DFT results

| formula | system | method | remark | In 3d chemical shift in binding energy, referenced to the average of all In sites in the defect-free film [eV] |
|---|---|---|---|---|
| low-density amorphous structure of InGaZnO4 at 5.53 grams per cubic centimetre | In atom (neighbours O at 2.09, 2.11, 2.17, 2.18, 2.21 and 2.47 Å; nearest metal Zn at 2.77 Å), defect-free, quenched sample 2 | LAK ΔSCF on r2SCAN geometries | not checked against measurements; a learned potential made the glass | 0.18 |